Calculations on tetragonal CdHgTe4Zn2 [P-42m, no. 111] with PET-OMat-S (machine-learned potential) yield an elastic stiffness coefficient c44 of 24.29 GPa.
Calculations on LaRh2InSb [I4mm] with MACE-MPA-0 (machine-learned potential) yield an elastic stiffness coefficient c44 of 22.50 GPa, a ν_VRH of 0.370, a longitudinal acoustic velocity (polycrystalline average) of 3.512 km/s, a polycrystalline shear wave velocity of 1.596 km/s and a ΘD (elastic) of 189.4 K.
With PET-OMat-S (machine-learned potential), we obtain for hexagonal C2HfSi [P63mc, no. 186] an elastic stiffness coefficient c44 of 22.03 GPa.
Calculations on trigonal Al3As2Sb [P3m1, no. 156] with PET-OMat-S (machine-learned potential) yield an elastic stiffness coefficient c44 of 30.18 GPa, a ν_VRH of 0.258, a HV (empirical estimate) of 5.141 GPa, a longitudinal acoustic velocity (polycrystalline average) of 5.241 km/s, a polycrystalline shear wave velocity of 2.994 km/s and a ΘD (elastic) of 335.7 K.
With MACE-MPA-0 (machine-learned potential), we obtain for trigonal AsFeMoP [P3m1, no. 156] an elastic stiffness coefficient c44 of 168.4 GPa, a ν_VRH of 0.287, a longitudinal acoustic velocity (polycrystalline average) of 6.345 km/s, a polycrystalline shear wave velocity of 3.469 km/s and a ΘD (elastic) of 478.6 K.
Calculations on NaLiTa2O6 [R3] with SevenNet-l3i5 (machine-learned potential) yield an elastic stiffness coefficient c44 of 58.24 GPa, a ν_VRH of 0.241, a longitudinal acoustic velocity (polycrystalline average) of 5.250 km/s, a polycrystalline shear wave velocity of 3.068 km/s and a ΘD (elastic) of 446.2 K.
Calculations on trigonal CdHgSeTe [P3m1, no. 156] with LDA yield an elastic stiffness coefficient c44 of 11.10 GPa, a ν_VRH of 0.391, a longitudinal acoustic velocity (polycrystalline average) of 3.258 km/s, a polycrystalline shear wave velocity of 1.380 km/s and a ΘD (elastic) of 149.6 K.
With PET-OMat-S+D3(BJ) (machine-learned potential), we obtain for In3GaSe4 [P3m1] an elastic stiffness coefficient c44 of 7.64 GPa.
With PBE, we obtain for cubic AuNi3 [Pm-3m, no. 221] an elastic stiffness coefficient c44 of 93.69 GPa, a largest atomic spin magnetic moment of 0.544 μB, a ν_VRH of 0.331, a longitudinal acoustic velocity (polycrystalline average) of 4.674 km/s, a polycrystalline shear wave velocity of 2.349 km/s and a ΘD (elastic) of 336.6 K.
Calculations on rhombohedral MgO6Zn5 [R3, no. 146] with rigid-ion Morse (force field) yield an elastic stiffness coefficient c44 of 42.46 GPa, a ν_VRH of 0.381, a longitudinal acoustic velocity (polycrystalline average) of 6.068 km/s, a polycrystalline shear wave velocity of 2.661 km/s and a ΘD (elastic) of 393.9 K.
Calculations on L12 Pt3Sn [Pm-3m] with r2SCAN yield an elastic stiffness coefficient c44 of 74.61 GPa, a ν_VRH of 0.364, a longitudinal acoustic velocity (polycrystalline average) of 4.181 km/s, a polycrystalline shear wave velocity of 1.933 km/s and a ΘD (elastic) of 255.4 K.
Calculations on rhombohedral CGe4Si3Sn2 [R3m, no. 160] with PET-OMAD-S (machine-learned potential) yield an elastic stiffness coefficient c44 of 10.97 GPa, a ν_VRH of 0.377, a HV (empirical estimate) of 2.843 GPa, a longitudinal acoustic velocity (polycrystalline average) of 4.452 km/s, a polycrystalline shear wave velocity of 1.977 km/s and a ΘD (elastic) of 238.8 K.
With PET-OMat-S (machine-learned potential), we obtain for hexagonal AsMn3P2Pd3 [P-6, no. 174] an elastic stiffness coefficient c44 of 27.34 GPa, a ν_VRH of 0.377, a longitudinal acoustic velocity (polycrystalline average) of 4.065 km/s, a polycrystalline shear wave velocity of 1.804 km/s and a ΘD (elastic) of 247.4 K.
With SevenNet-l3i5 (machine-learned potential), we obtain for rhombohedral Al2Mg3O6 [R3m, no. 160] an elastic stiffness coefficient c44 of 54.29 GPa, a ν_VRH of 0.345, a longitudinal acoustic velocity (polycrystalline average) of 8.521 km/s, a polycrystalline shear wave velocity of 4.142 km/s and a ΘD (elastic) of 627.4 K.
Calculations on Ti3Ta2 [P3m1] with PET-OMAD-S (machine-learned potential) yield an elastic stiffness coefficient c44 of 24.49 GPa.
Calculations on tetragonal InN2Sc [P4/mmm, no. 123] with PET-OMat-S (machine-learned potential) yield an elastic stiffness coefficient c44 of 121.2 GPa, a ν_VRH of 0.240, a longitudinal acoustic velocity (polycrystalline average) of 7.173 km/s, a polycrystalline shear wave velocity of 4.193 km/s and a ΘD (elastic) of 599.3 K.